First-principles data

Task: estimate the ωB97M-V//ωB97X-D3(BJ) result for the gas-phase dissociative electron attachment e⁻ + CH2FCH2F → CH2FCH2 + F⁻ (parent molecule: 1,2-difluoroethane) (remark: not checked against measurements).
Answer: thermochemical onset at 0 K 1.46 eV